We ran r2SCAN+rVV10 on the reaction Si-CH3 + NH3 → Si-NH2 + CH4 of one molecule with one Si-CH3 bond in amorphous organosilicate dielectric (SiCOH) containing one -CH3 group per silicon atom (simulated as Si₂₂C₂₂O₃₃H₆₆) (attack at the Si of one SiO3C1 unit, 1.84 Å bond picked for low saddle-point energy, leaving C attached to 3 H and 1 Si at 110°, 111° and 113° to this bond) (remark: this method missed its lab check on reaction energies; the glass is a bond-switching model) and found that its Gibbs free energy of reaction at 25 °C with the byproduct released to the gas phase and each gas at 1 bar is -0.70 eV, its Gibbs free energy of reaction at 400 °C with the byproduct released to the gas phase and each gas at 1 bar is -0.67 eV and its Gibbs free energy of reaction at 900 °C with the byproduct released to the gas phase and each gas at 1 bar is -0.62 eV.